{"compound": "amorphous Ge50Te50", "method": "r2SCAN with HSE06's shift", "remark": "a learned potential made the glass", "refractive index at 1550 nm": 4.722}
{"compound": "amorphous Te₀.₅₁Sb₀.₄₉", "method": "r2SCAN with HSE06's shift", "remark": "a learned potential made the glass", "refractive index at 1550 nm": 5.141}